[PBEsol] AlGaIn2S6 in Cm, no. 8: formation energy = -0.68 eV per atom